Calculated properties

DFT-LDA gives Ti6Pd16Be7 intermetallic (Fm-3m, #225) a G-modulus of 54 GPa and a modulus of elasticity of 149 GPa.
DFT (r2SCAN) predicts that Mn2SiB2 (Cmmm) has a G-modulus of 128 GPa and a modulus of elasticity of 309 GPa.
r2SCAN+rVV10 predicts that palladium dioxide (Pnnm, #58) has a G-modulus of 53 GPa and a modulus of elasticity of 135 GPa.
r2SCAN+U predicts that SrCa2N2 (Ibca) has a G-modulus of 30 GPa and a modulus of elasticity of 79 GPa.
DFT (r2SCAN) gives W3ReGa (P4/nmm) a G-modulus of 161 GPa and a modulus of elasticity of 407 GPa.
DFT (r2SCAN) predicts that MgZn3O4 (Cmcm) has a G-modulus of 35 GPa and a modulus of elasticity of 97 GPa.
DFT (PBEsol) gives Pb3HgRu4O14 (lead mercury ruthenium oxide) (R-3m, #166) a G-modulus of 82 GPa and a modulus of elasticity of 212 GPa.
DFT (r2SCAN) predicts that Li8Zr7N12 (C2/m) has a G-modulus of 121 GPa and a modulus of elasticity of 289 GPa.
DFT (r2SCAN) predicts that VNF (P4/mmm, #123) has a G-modulus of 144 GPa and a modulus of elasticity of 357 GPa.
DFT (r2SCAN) gives NbAs (Pmmn) a G-modulus of 95 GPa and a modulus of elasticity of 241 GPa.
r2SCAN+D4 gives zinc thioaluminate (P-3m1, #164) a G-modulus of 23 GPa and a modulus of elasticity of 59 GPa.
DFT (PBEsol) predicts that NaReO3 (sodium rhenium oxide) (Pm-3m, #221) has a G-modulus of 101 GPa and a modulus of elasticity of 264 GPa.